First-principles data

Zn3Te in Pm-3m; r2SCAN+rVV10, from the optical spectrum; conduction-electron plasma energy: 8.99 eV
KSbTe in Cmme; r2SCAN+rVV10, from the optical spectrum; conduction-electron plasma energy: 6.15 eV
ordered Sr0.5Ca0.5Cu2Si2 in P4/mmm; r2SCAN, from the optical spectrum; conduction-electron plasma energy: 5.68 eV
Y2Mo3Sn4 in Immm, wavelength: 250, thickness: 10; r2SCAN, from the optical spectrum; conduction-electron plasma energy: 2.62 eV
PtCdSn in F-43m, wavelength: 633, thickness: 10; r2SCAN, from the optical spectrum; conduction-electron plasma energy: 7.14 eV
VMo11 in Immm, wavelength: 633, thickness: 10; r2SCAN, from the optical spectrum; conduction-electron plasma energy: 7.75 eV
Zr4RuPt in I422, wavelength: 633, thickness: 10; r2SCAN, from the optical spectrum; conduction-electron plasma energy: 3.44 eV
Zr3Cu4Si2 in P-62m; r2SCAN, from the optical spectrum; conduction-electron plasma energy: 2.12 eV
LiAcSb2Se in P4/nmm; r2SCAN+rVV10, from the optical spectrum; conduction-electron plasma energy: 5.43 eV
Y2Mg2In in I4/mmm, wavelength: 250, thickness: 10; r2SCAN, from the optical spectrum; conduction-electron plasma energy: 3.37 eV
BaZnSi in P63/mmc; r2SCAN+rVV10, from the optical spectrum; conduction-electron plasma energy: 2.15 eV
Pd5HgSe in P4/mmm, wavelength: 633, thickness: 10; PBEsol, from the optical spectrum; conduction-electron plasma energy: 3.01 eV
NaCuAs in P63/mmc, wavelength: 1550, thickness: 10; PBE, from the optical spectrum; conduction-electron plasma energy: 4.76 eV
Ca2GaGeN2 in P4mm; r2SCAN+rVV10, from the optical spectrum; conduction-electron plasma energy: 4.94 eV
ThPd2Si2 in I4/mmm; r2SCAN, from the optical spectrum; conduction-electron plasma energy: 4.94 eV
YPb3 in Pm-3m; r2SCAN, from the optical spectrum; conduction-electron plasma energy: 6.99 eV